Computed values

Crystal & Space group & System & Theory & Remark & Surface energy [J/m2] \\
\hline
CaTcO$_3$(100) & No. 62 & - & DFT (r2SCAN) & - & 1.61 \\
Cu2ZnSiSeS3 & Cm & (001) surface & DFT (r2SCAN) & may be polar & 1.17 \\
HfTa$_2$Si$_6$(131) & No. 21 & - & DFT (r2SCAN) & - & 2.06 \\
Sr17Cu18CdP18 & P-3m1 & (10-11) surface & DFT (r2SCAN) & - & 0.97 \\
Ca$_3$InO(211) & No. 221 & - & DFT (r2SCAN) & - & 0.88 \\
Li$_2$SnS$_3$(001) & No. 15 & - & r²SCAN+rVV10 & - & 0.57 \\
K3MnCrO8 & R3m & (0001) surface, no spin & DFT (r2SCAN) & may be polar & 0.33 \\
CuPt$_5$S$_8$(100) & No. 216 & - & DFT (PBEsol) & - & 0.79 \\
AgAsO3 & P-1 & (001) surface & DFT (r2SCAN) & - & 0.29 \\
Zr$_6$ZnIn$_5$(132) & No. 65 & - & DFT (r2SCAN) & - & 1.39 \\
HfTa$_3$N$_6$(10$\bar{1}$) & No. 11 & - & DFT (r2SCAN) & - & 1.47 \\
BaCu$_3$Al$_2$(110) & No. 63 & - & DFT (r2SCAN) & - & 0.87 \\
anti-NiAs-type niobium nitride(10$\bar{1}$1) & - & - & DFT (r2SCAN) & - & 2.40 \\
Hf$_5$NiSn$_3$(11$\bar{2}$2) & No. 193 & treated as non-magnetic & DFT-LDA & - & 1.80 \\
ThPb(112) & No. 141 & - & DFT (r2SCAN) & - & 0.80 \\
MoRh$_2$(001) & No. 63 & - & DFT (r2SCAN) & - & 2.46 \\
SrCaLaBiO$_6$(001) & No. 7 & - & DFT (r2SCAN) & may be polar & 1.25 \\
WRu3Si2 & P4/mmm & (110) surface & DFT (r2SCAN) & - & 2.39 \\
lambda-lanthanum borate(101) & - & - & DFT (r2SCAN) & - & 0.82 \\
ordered Mg$_{0.2}$Hg$_{0.8}$Te(120) & No. 82 & - & DFT (r2SCAN) & - & 0.19 \\
MnV$_2$O$_4$(211) & No. 141 & - & DFT (r2SCAN) & - & 1.50 \\
Nd$_5$Ge$_3$C(0001) & No. 193 & - & DFT (r2SCAN) & - & 0.78 \\
Bi$_3$TeS$_6$(10$\bar{1}$) & No. 2 & - & r²SCAN+rVV10 & - & 0.29 \\
TaRu & P4/mmm & (001) surface & DFT (r2SCAN) & - & 2.61 \\
In$_2$AsS(100) & No. 123 & - & DFT (r2SCAN) & - & 0.48 \\
Li$_2$BaSrH$_6$(102) & No. 123 & - & DFT (r2SCAN) & - & 0.65 \\
Cs2Sb3Te6 & C2/m & (11-1) surface & r²SCAN+rVV10 & - & 0.22 \\
ZrMoMn(013) & No. 74 & - & DFT (r2SCAN) & - & 2.29 \\
Fe$_5$Ni$_7$(001) & No. 123 & - & DFT (r2SCAN) & - & 2.53 \\
UCoNi & Imma & (101) surface & DFT (r2SCAN) & - & 1.86 \\
ScIrGe(201) & No. 62 & - & DFT (r2SCAN) & - & 1.76 \\
Mn$_6$FeSnN$_2$(110) & No. 225 & - & DFT (r2SCAN) & - & 1.48 \\